Ni₅SnSe₂ (nickel tin selenide) (#139), 2D sheet, 2 monolayers
functional: r²SCAN+rVV10
remark: doubtful
mean interlayer distance: 9.075 Å